Simulation summary

[DFT-PBEsol] HfTi3Ni2Si4 [Amm2]: longitudinal speed of sound in a polycrystal = 6.929 km/s, transverse speed of sound in a polycrystal = 4.042 km/s, elastic Debye temperature = 553.7 K
[DFT-PBEsol] cadmium metatitanate (CdTiO3) [Pmc21], neutral missing O atom (site 3 of 4), 40-atom supercell, referenced to the pure elements: formation energy = 4.30 eV
[DFT (LDA)] Sn3PbSi2 [I-4m2]: density of states within about 0.4 eV of the Fermi level = 0.129 states/eV per atom
[MS1] Y6GaTe5 [C2/m], (010) face, 19.2 Å thick film: work function = 2.82 eV
[DFT-PBEsol] La3Pt3Ge [P-1] (remark: doubtful: it relaxed to a cell whose proportions differ from the given one's by over 8%): density of states within about 0.4 eV of the Fermi level = 0.745 states/eV per atom, shear modulus (Hill average) = 21.95 GPa, Young's modulus (Hill average) = 61.21 GPa, Poisson's ratio (Hill average) = 0.394, longitudinal speed of sound in a polycrystal = 3.375 km/s, transverse speed of sound in a polycrystal = 1.411 km/s
[PBE0@PBE] W2Mo2SSe7 [P3m1]: computed widest gap near the Fermi level = 1.764 eV, computed gap between filled and empty levels = 1.764 eV
[PBEsol+D3] BaLaNO [R3m], (11-20) face, 5.7 Å thick film (remark: doubtful: it includes the strain energy of another functional's geometry): surface energy = 1.31 J/m²
[r²SCAN+D3(BJ)] Sr2TeBr2 [R-3m], neutral Br-on-Te antisite, 35-atom cell, from the pure elements (remark: doubtful): formation energy = 0.80 eV
[DFT-HSE06] Mg5HfAu6 [C2/m]: computed band gap = 0.00 eV
[r²SCANh] ScGa5Al2N8 [Cm], Fe on the Ga site (site 5 of 5), 1 out of 10: computed widest gap near the Fermi level = 2.767 eV, computed gap between filled and empty levels = 2.767 eV, net spin moment of the cell = 5 μB, largest spin moment on one atom = 3.857 μB
[DFT (LDA)] calcium subnitride (Ca2N) [R-3m], C on the N site, 1 out of 16: density of states within about 0.4 eV of the Fermi level = 0.342 states/eV per atom
[HISS] pentatitanium trisilicide (Ti5Si3) [P63/mcm], Nb on the Ti site (8-fold site), 1 out of 30: density of states within about 0.4 eV of the Fermi level = 0.373 states/eV per atom